Computed values

- gaseous PF3: PBE0-D3(BJ) r(P-F) between the central atom and the ligand 1.573 Å, IAO partial charge of the central P atom 1.51 e, Bader charge of the central P atom 2.43 e
- layered hexagonal (held flat) GaN with Zn on 18.8% of the cation sites and compensating vacancies on 6.25% of the N sites, stress-free, one quasi-random Ga39Zn9N45 cell: HSE06 on r2SCAN+rVV10 geometries (remark: this method missed its lab check) calculated band gap (counting any defect levels) 1.42 eV
- gas-phase reaction Si(CH3)3(OH) → Si(CH3)2(O) + CH4: r2SCAN+rVV10//PBE0-D3(BJ) (remark: the same calculation in ωB97M-V missed its lab check on main-group barriers) enthalpy of activation at 298 K for a single step 242.0 kJ/mol
- aqueous conversion of [Co(NH3)2(H2O)4]²⁺ (octahedral, quartet) to [Co(NH3)2(H2O)3]²⁺ (trigonal bipyramidal, quartet), any H2O consumed or released counted as liquid water: PBE0-D3(BJ)/SMD//B3LYP-D4 with no outer waters (remark: not checked against measurements) standard Gibbs energy change (ΔG°, 25 °C) 5.5 kJ/mol
- GaAs, Sb on the Ga site, +2 charge state, 1 × 10²⁰ defects per cm³, excluding phonon scattering by free carriers: PBEsol (partly with r2SCAN force constants) + T-matrix and Boltzmann transport (remark: the same calculation in r2SCAN missed its lab check on dopants that give free carriers; the defect's scattering is probably a little low; the change in the bonds probably reaches beyond the atoms calculated; from a small supercell, whose images affect the defect strongly) 200 K lattice thermal conductivity 41.9 W m-1 K-1, 400 K lattice thermal conductivity 21.2 W m-1 K-1, 600 K lattice thermal conductivity 13.9 W m-1 K-1
- thermal ALD of Ru on Ru(0001) from Ru(dmpd)2, then O2, then NH3, doses: 10 Pa for 2 s then 100 Pa for 10 s then 100 Pa for 10 s, with 5 s purges, dmpd: 2,4-dimethylpentadienyl: a mean-field microkinetic model on rev-vdW-DF2 (worse than guessing on published processes) (remark: this model missed its lab check; the model has no sink for the precursor's carbon, so any that stays limits growth; no growth of Ru, with solid RuO2 favoured; that may be false, as this functional puts deposition too far uphill) net GPC (Ru, 100 °C) 0.00 atoms/nm², net GPC (Ru, 200 °C) 0.11 atoms/nm²
- 4H-SiC (space group P6₃mc) with 1.56% of the C atoms replaced by As (7.6×10²⁰ cm⁻³), charge-neutral periodic doping, hexagonal site bonded to 4 silicon atoms, cell fixed to the undoped r2SCAN lattice, dopant site symmetry 3m, no spin-orbit interaction: HSE06 on r2SCAN geometries (remark: not checked against measurements; another form is close in energy, and other methods may prefer it) Fermi level relative to the conduction band minimum in the rigid-band model of the undoped host with the same number of electrons 0.288 eV, DOS at the Fermi level in the rigid-band approximation (undoped host, same electron density) 5.6e+21 per eV per cm³
- gas-phase reaction BiCl2I → BiCl2 + I: PBE0-D3(BJ) initial-state Bi-I bond length for the ligand that is lost 2.782 Å, total WMBO to the leaving ligand 0.98, relaxed force constant of the bond that breaks 141 N/m, Bader charge of the leaving ligand in the reactant -0.34 e, electronic dissociation energy to unrelaxed fragments 244 kJ/mol